Calculated properties

half-Heusler PtHfGe, under 5 GPa pressure; DFT-PBEsol; calculated minimum direct energy gap: 1.607 eV
Mg-Ta-Co compound MgTaCo2 (space group P4/mmm), +0.8% equibiaxial strain in (001); PET-OMat-S (machine-learned potential); strain-induced change in total energy: 1.021 meV atom⁻¹; mean in-plane stress σ_∥ (positive = tensile): 1.421 GPa
MgZrN2 (magnesium zirconium nitride) (space group I41/amd); PET-OMat-S (machine-learned potential); ΔE_f: -1.44 eV per atom
tetragonal BaO2, shear strain of +4.5% between the [001] and [110] directions; MACE-MPA-0 (machine-learned potential); strain-induced change in total energy: 3.531 meV atom⁻¹; stress in shear: 1.443 GPa
HgCdPd2Y2Ge4 (space group C222); LAK; calculated energy band gap: 0.00 eV
ordered Si0.4Ge0.6 (space group R3m); DFT-PBEsol; frequency of the lowest Γ-point optical mode (negative values denote imaginary frequencies): 51.17 cm⁻¹; directionally averaged lattice thermal conductivity κ_L at 300 K: 44.41 W/mK; κ_L perpendicular to c at 300 K: 51.33 W/mK; Tr(κ_L)/3 at 300 K with zero isotopic mass variance: 51.44 W/mK
CdAt3 (space group C2); TM; mean atomic volume: 42.8 Å3/atom
Ba2GaO4 (barium gallium oxide) (space group I4/mmm); WC; electronic density of states near the Fermi level (within about 0.2 eV): 1.256 states/eV per atom
YSc2GaC (yttrium scandium gallium carbide) (space group P4/mmm); vdW-DF2; electronic density of states near the Fermi level (within about 0.2 eV): 0.241 states/eV per atom
Sc-Zr-Ru-Co compound ScZrRuCo (space group P4mm), -1.2% equibiaxial strain in (100); WC (remark: doubtful); average electron speed at the Fermi level: 3.442 10⁵ m/s
MgNaAsO4 (space group I-4); r2SCAN+D3(BJ)-ATM; mean atomic volume: 14.9 Å3/atom
Mo-V compound MoV4 (space group I4/m), in the unit cell of MoFe4; PBEsol+DMFT; maximum dynamically screened moment of a d shell in the paramagnetic state: 0.184 μB; instantaneous d-shell moment (maximum over sites): 1.846 μB; QP mass enhancement: 1.233
ScPd5Sb (scandium palladium antimonide) (space group P4/mmm); DFT-PBEsol; frequency of the lowest Γ-point optical mode (negative values denote imaginary frequencies): 104.2 cm⁻¹; e-ph resistivity at 300 K (I ∥ ab): 20.82 uOhm cm; phonon-limited resistivity along the c axis at 300 K: 12.57 uOhm cm; λ: 0.143; mean free path of electrons at 300 K: 24.49 nm
BaPdGaSi2 (barium palladium gallium silicide) (space group I4mm); WC; ΔE_f: -0.55 eV per atom
ordered In0.25Al0.75N (space group R3m), +1.2% equibiaxial strain in (0001); hybrid DFT (HSE06); calculated minimum direct energy gap: 2.519 eV
Zn4BaGe2Si (space group P4/mmm); hybrid DFT (HSE06) (remark: doubtful: it includes the strain energy of another functional's geometry); ΔE_f: -0.22 eV per atom
V3HfC2N2 (space group P3m1); MACE-MPA-0 (machine-learned potential); G_H: 63.96 GPa; E_VRH: 177.6 GPa; C11: 419.7 GPa; C12: 138.9 GPa; C13: 198.4 GPa; C33: 502.3 GPa
YNiHgGe2 (yttrium nickel mercury germanide) (space group I-4m2), in the unit cell of YNiHgSi2; HISS (remark: without LO-TO splitting); highest optical phonon frequency at Γ: 336 cm⁻¹
Sc2Te2Se (space group Cc), shear strain of +4.5% between the [010] and [001] directions; hybrid DFT (HSE06); frequency of the lowest Γ-point optical mode (negative values denote imaginary frequencies): 59.65 cm⁻¹
Sr2HgP2 (strontium mercury phosphide) (space group I4/mmm); DFT-PBEsol; mean atomic volume: 30.1 Å3/atom
MoHfS3Te (space group P3m1); r2SCAN+rVV10; calculated energy band gap: 0.00 eV
Zr4CN3 (space group R-3m), under 9 GPa pressure; DFT (r2SCAN); volume strain ε_V: -3.267 %
ZnScAsO (space group R-3m), in the unit cell of YZnAsO; hybrid DFT (HSE06); calculated minimum direct energy gap: 0.967 eV
La2Pd2Si (lanthanum palladium silicide) (space group Immm); r2SCAN+SOC; ΔE_f: -0.88 eV per atom